First-principles data

[PBEsol] CaBe2Ge2 (calcium beryllium germanide) in P4/nmm, Hf-on-Ca substitution (HfCa), 1/8 substitution: density of states N(E) averaged over approximately E_F ± 0.4 eV = 0.179 states/eV per atom
[PBEsol] cubic Nb3Sn, Zn-on-Sn substitution (ZnSn), doped with 25% zinc: density of states N(E) averaged over approximately E_F ± 0.4 eV = 1.224 states/eV per atom